cubic HfO2 in Fm-3m by DFT (PBE) → E_form -3.54 eV per atom; vs observed: HfO2 (monoclinic, P21/c): formation enthalpy = -1144.7 kJ/mol (298 K)
Ag6O2ClBr in P4/mmm by DFT (PBE) (remark: doubtful) → near-Fermi-level density of states (DOS, window half-width ≈ 0.2 eV) 0.149 states/eV per atom
CdZnSSe in P3m1, +2.4% biaxial strain in the (0001) plane, other dimensions held by DFT (PBE) → average nearest-neighbour interatomic distance 2.475 Å, shortest bond length from S to its first coordination sphere 2.375 Å, distance from S to its farthest first-shell neighbor 2.589 Å
CSi5 in P3m1 by r2SCAN meta-GGA → cell volume per atom 16.7 Å^3/atom
HLiO6V2 in R3 by DFT (PBEsol) → cell volume per atom 9.3 Å^3/atom
ordered In0.75Ga0.25Se in P3m1 by PBEsol+D3 → G_VRH 17.59 GPa, Young's modulus E in the Hill approximation 44.90 GPa, elastic tensor component C11 72.00 GPa, elastic tensor component C12 26.88 GPa, elastic tensor component C13 17.76 GPa
AuNb6Pt in Pm-3, -2.4% biaxial strain in the (001) plane by r2SCAN meta-GGA → cell volume per atom 16.9 Å^3/atom
V2O5, sheet, +3% uniaxial strain along a shortest lattice vector by DFT (PBE) → elastic strain energy 4.836 meV per atom, uniaxial stress as force per unit width (positive for tension) 1.842 N/m
ordered AlP0.5As0.5 in C2 by PET-MAD-S 1.6 (machine-learned potential) → G_VRH 43.43 GPa, Young's modulus E in the Hill approximation 108.7 GPa, Poisson's ratio νH in the Hill approximation 0.251, hardness (Vickers, empirical estimate) 6.557 GPa, longitudinal acoustic velocity (polycrystalline average) 6.538 km/s, S-wave velocity of the polycrystalline material 3.768 km/s
FeO6Sb2Ti in Pmm2 by DFT (PBEsol) (remark: not the ground state) → near-Fermi-level density of states (DOS, window half-width ≈ 0.2 eV) 0.228 states/eV per atom, spin polarization near the Fermi level -83.89 %, largest on-site spin moment 3.489 μ_B
Ti5NiBSi2 in Amm2, +1% biaxial strain in the (001) plane by DFT (PBEsol) → cell volume per atom 13.6 Å^3/atom
Ca2SiN2Cl2 in C2/m, at 2 GPa by HSE06@PBE → computed E_gap 4.11 eV